DFT results

| compound | case | theory | remark | removal energy (at the easiest site found, with any ligands taken from the surface) [eV] |
|---|---|---|---|---|
| initially bare α-quartz SiO2(0001), closed by siloxane bridges, after replacing 2.8 O per nm² by 2 F each | removal of one surface atom as SiF4(g), 1.44 nm² cell | rev-vdW-DF2//r2SCAN+rVV10 | not checked against measurements; a rebuilt layer, which a real surface needn't reach; an upper bound | 1.31 |